Simulation summary

## dissociation step *Si(CH₃)₃ → *Si(CH₃)₂ + *CH₃ on the (110) facet of Mo
optB88-vdW//rev-vdW-DF2 results
remark: the same calculation in rev-vdW-DF2 missed its lab check
Ea from the adsorbed reactant: 0.55 eV

## loss of one H atom from adsorbed CH₃NCH₂ to the Al/Sc-terminated Al₃Sc(111) surface, leaving CH₃NCH* and H*
r²SCAN+rVV10//rev-vdW-DF2 results
remark: the same calculation in rev-vdW-DF2 missed its lab check
Ea from the adsorbed reactant: 0.67 eV
TS energy vs. gas-phase reactant: -1.54 eV

## decomposition of surface-bound AlH₂F to surface-bound AlHF and hydrogen adatom on Rh(111)
optB88-vdW//rev-vdW-DF2 results
remark: the same calculation in rev-vdW-DF2 missed its lab check; a bond is so stretched that an adsorbate may be little more than its pieces
Ea from the adsorbed reactant: 0.04 eV

## dissociation of adsorbed Ru(acac)3 into adsorbed Ru(acac)2 and adsorbed acac on Ru(101̄1), acac: acetylacetonate
rev-vdW-DF2 results
remark: this method missed its lab check; close to its periodic image, so may depend on the cell's size
Ea from the adsorbed reactant: 0.50 eV

## decomposition of surface-bound CHOH to surface-bound COH and hydrogen adatom on Ir(211)
r²SCAN+rVV10//rev-vdW-DF2 results
remark: the same calculation in rev-vdW-DF2 missed its lab check
Ea from the adsorbed reactant: 0.31 eV

## dissociative splitting of H₂(ads) to 2 H(ads) over Al-terminated RuAl (100)
optB88-vdW//rev-vdW-DF2 results
remark: the same calculation in rev-vdW-DF2 missed its lab check
Ea from the adsorbed reactant: 0.91 eV
TS energy vs. gas-phase reactant: 0.86 eV

## Mo(NH₂)Cl* dissociation to Mo(NH)Cl* and H* on the Mo/N termination of β-Mo₂N(001)
RPBE//rev-vdW-DF2 results
remark: the program warned about an electronic state
Ea from the adsorbed reactant: 1.25 eV

## reaction Ta(N(CH3)2)4(NH)* → Ta(HN(CH3)2)(N(CH3)2)3N* on N-terminated ε-TaN(10-11)
RPBE//rev-vdW-DF2 results
Ea from the adsorbed reactant: 0.52 eV

## conversion of BHN(C(CH₃)(NCH(CH₃)₂))(CH(CH₃)₂) adsorbed on Co(0001) into surface-bound BN(C(CH₃)(NCH(CH₃)₂))(CH(CH₃)₂) and one hydrogen adatom
optB88-vdW//rev-vdW-DF2 results
remark: the same calculation in rev-vdW-DF2 missed its lab check
Ea from the adsorbed reactant: 0.47 eV

## CuH* dissociation to Cu* and H* on the Al-terminated θ-CuAl₂(001) surface
rev-vdW-DF2 results
remark: this method missed its lab check; the surface itself rearranges
Ea from the adsorbed reactant: 0.37 eV

## elementary step SiN* → N* + Si* on C54-TiSi₂(111) with Si termination
RPBE//rev-vdW-DF2 results
Ea from the adsorbed reactant: 0.53 eV

## reaction Co(acac)* → Co* + acac* on Si-terminated CoSi2(111), acac: acetylacetonate
rev-vdW-DF2 results
remark: this method missed its lab check; the barrier may be too low, as DFT didn't follow the whole path
Ea from the adsorbed reactant: 0.62 eV

## reaction C6H6* → cyclo[CCHCHCHCHCH]* + H* on Si-terminated TiSi(210) (axes b < c < a)
RPBE//rev-vdW-DF2 results
remark: the reactant is unbound in this method, so this means little
Ea from the adsorbed reactant: 1.13 eV

## bond scission of adsorbed Mo(C₆H₆)₂ that gives Mo(C₆H₆)* and C₆H₆* on Si-terminated MoSi₂(112) with the tetragonal crystal structure
RPBE//rev-vdW-DF2 results
remark: the path may rise further; only an estimate, as no saddle converged; the reactant is unbound in this method, so this means little
Ea from the adsorbed reactant: 2.03 eV

## dissociation of adsorbed SiHCH₂CHCH₂ into SiCH₂CHCH₂* and H* on Si-terminated NiSi₂(111)
RPBE//rev-vdW-DF2 results
Ea from the adsorbed reactant: 0.75 eV

## reaction SiF* → F* + Si* on Si/Ti-terminated Ti5Si3(0001)
RPBE//rev-vdW-DF2 results
remark: its magnetic state may differ from rev-vdW-DF2's; the program warned about an electronic state
Ea from the adsorbed reactant: 0.28 eV

## CH₃O_ads → CH₃_ads + O_ads step on the Ru/Si-terminated surface of CsCl-type RuSi(110)
RPBE//rev-vdW-DF2 results
remark: the program warned about an electronic state
Ea from the adsorbed reactant: 1.80 eV

## the reaction Al(CH3CH(CH2)CH3)I* → AlI* + CH3CH(CH2)CH3* on Al-terminated Al3Ti(110)
optB88-vdW//rev-vdW-DF2 results
remark: the same calculation in rev-vdW-DF2 missed its lab check
Ea from the adsorbed reactant: 0.49 eV

## the reaction SiH3OH* → SiH3* + OH* on W(110)
optB88-vdW//rev-vdW-DF2 results
remark: the same calculation in rev-vdW-DF2 missed its lab check; it probably has a faster way to split
Ea from the adsorbed reactant: 0.51 eV
TS energy vs. gas-phase reactant: -2.09 eV

## dissociation of adsorbed HCO into CH* and O* on Si-terminated Mo₃Si(110)
RPBE//rev-vdW-DF2 results
Ea from the adsorbed reactant: 0.44 eV

## loss of one H atom from adsorbed SiH₃Cl to the Ni/Si-terminated NiSi(111) surface, leaving SiH₂Cl* and H*
RPBE//rev-vdW-DF2 results
remark: the saddle is mainly another motion than the bond's breaking; the reactant is unbound in this method, so this means little
Ea from the adsorbed reactant: 0.27 eV

## reaction O2* → 2 O* on Ni-terminated δ-Ni2Si(100) (axes b < a < c)
rev-vdW-DF2 results
remark: this method missed its lab check; it probably has a faster way to split
Ea from the adsorbed reactant: 0.11 eV
TS energy vs. gas-phase reactant: -1.68 eV

## the reaction C2H2* → CHC* + H* on Al/Ir-terminated IrAl(110)
rev-vdW-DF2 results
remark: this method missed its lab check
Ea from the adsorbed reactant: 1.67 eV
TS energy vs. gas-phase reactant: -1.08 eV

## CH₃C(O)₂CHC(CH₃)O* dissociation to acac* and O* on Ni(111), acac: acetylacetonate
rev-vdW-DF2 results
remark: this method missed its lab check
Ea from the adsorbed reactant: 0.07 eV

## dissociation step *CH₃CH(CH)NC(CH₃)NCH(CH₃)CH₃ → *CH₃CH(CH₃)NC(CH₃)N + *CH₃CHCH on the (110) facet of CoAl terminated by both Al and Co
r²SCAN+rVV10//rev-vdW-DF2 results
remark: the same calculation in rev-vdW-DF2 missed its lab check; the program warned about an electronic state; the slab's lower magnetic state isn't used
Ea from the adsorbed reactant: 0.90 eV

## loss of one H atom from adsorbed Ti(NH)Br to the N/Ti-terminated TiN(100) surface, leaving TiNBr* and H*
rev-vdW-DF2 results
remark: this method missed its lab check; the barrier may be too low, as DFT didn't follow the whole path; the top lies below the separated reactants or products
Ea from the adsorbed reactant: 0.93 eV

## reaction Al(CH3CH(CH2)CH3)2(CH3O)* → Al(CH3CH(CH2)CH3)2* + CH3O* on Al-terminated Al3Ta(110)
rev-vdW-DF2 results
remark: this method missed its lab check; a bond is so stretched that an adsorbate may be little more than its pieces
Ea from the adsorbed reactant: 0.82 eV